Simulation summary

Q: What does PBEsol, with HSE06's band energies give for Sn₃AgPt₂Th₂Tm in P3m1, no. 156 (carriers: holes)?
A: The acoustic-phonon share of the inverse hole mobility 1/μh (nearest 5%) is 25 % and the valence-band DOS mass m*_DOS based on HSE06 band energies is 0.79 mₑ.

Q: What does PBEsol, with HSE06's band energies give for ordered W₀.₅Mo₀.₅Se₂ in P-6m2, no. 187 (carriers: holes)?
A: The acoustic-phonon share of the inverse hole mobility 1/μh (nearest 5%) is 20 % and the valence-band DOS mass m*_DOS based on HSE06 band energies is 0.78 mₑ.

Q: What does PBEsol, with HSE06's band energies give for ordered Ge₀.₅Si₀.₅ in R-3m, no. 166?
A: The acoustic-phonon share of the inverse hole mobility 1/μh (nearest 5%) is 30 %, the hole transport relaxation time τh is 250 fs, the hole mobility μh along the tetragonal, trigonal or hexagonal c axis is 960 cm² V⁻¹ s⁻¹, the full-matrix-element hole mobility along the axis where it is largest is 1500 cm² V⁻¹ s⁻¹, the p-type Seebeck coefficient magnitude predicted by that model for 10¹⁸ carriers/cm³ is 340 μV K⁻¹ and the valence-band DOS mass m*_DOS based on HSE06 band energies is 0.47 mₑ.

Q: What does PBEsol, with HSE06's band energies give for ordered GaSiAsTe₀.₅Se₀.₅ in P3m1, no. 156 (carriers: holes)?
A: The acoustic-phonon share of the inverse hole mobility 1/μh (nearest 5%) is 25 % and the valence-band DOS mass m*_DOS based on HSE06 band energies is 0.65 mₑ.

Task: estimate the PBEsol, with HSE06's band energies result for the mercury beryllium telluride HgBeTe₂ in I-42d, no. 122 (carriers: holes).
Answer: acoustic-phonon share of the inverse hole mobility 1/μh (nearest 5%) 10 % and valence-band DOS mass m*_DOS based on HSE06 band energies 0.58 mₑ

Task: estimate the PBEsol, with HSE06's band energies result for 2H-AuAlO2 in P63/mmc (carriers: holes).
Answer: acoustic-phonon share of the inverse hole mobility 1/μh (nearest 5%) 20 % and valence-band DOS mass m*_DOS based on HSE06 band energies 4.39 mₑ